formula & symmetry & case & method & remark & result \\
\hline
ordered Mg$_{0.5}$Zn$_{0.5}$O & Pmc2$_{1}$ & antimony substituting for zinc ($\mathrm{Sb_{Zn}}$), chemically ordered alloy, growth conditions giving the lowest formation energy, Δμ(Sb) = 0 eV, Δμ(Zn) = -0.81 eV with respect to elemental Sb and Zn & r²SCAN with HSE06 band edges & the host itself is unstable; the chemical potentials are unsure; not checked against measurements & defect formation energy ΔH$_{D}$,q (q = +1, E$_{F}$ = E$_{V}$) -0.74 eV; E$_{form}$ (E$_{F}$ at midgap) 1.20 eV \\
amorphous In-Ga oxide (In:Ga = 1:2) & - & O atom (bonded to 3 In and 1 Ga; to 2 In and 1 Ga without the defect; 2.84 Å from the defect) at an O vacancy with one H 3.6 Å away (charge -1; as H on metal; the missing O was bonded to 1 In and 2 Ga; the metals nearest to the vacant site are In at 1.5 Å, Ga at 1.7 Å, In at 2.5 Å, Ga at 3.0 Å and Ga at 3.3 Å) & LAK on r²SCAN geometries & such values missed their lab check; a learned potential made the glass; metals trap two of the electrons, and in HSE06 such forms are almost never as stable as charge +1 & NQCC C_Q for ¹⁷O -1.50 MHz \\
bare Au(111) & - & ordered monolayer of the carboxylic acid C12H25NO2 (R-COOH → RCOO* + ½ H2, R = 11-aminoundecyl), 4.58 molecules per nm², 1 per cell & rev-vdW-DF2 & this kind of calculation missed its lab check; without the herringbone reconstruction & film thickness from the topmost atom of the uncoated substrate to the topmost atom of the monolayer, ignoring hydrogen 14.9 Å \\
transformation of H$_{3}$PO$_{4}$ plus Si(OH)$_{3}$(OGeF$_{3}$) into P(O)(OH)$_{2}$(OGeF$_{3}$) plus Si(OH)$_{4}$ under aqueous conditions & - & 1 M undissociated species in pure water, implicit solvent only & LC-ωPBE-D3(BJ)/SMD//B3LYP-D4 & checked against only a few measurements & ΔG$_{rxn}$ at 25 °C 17.0 kJ/mol \\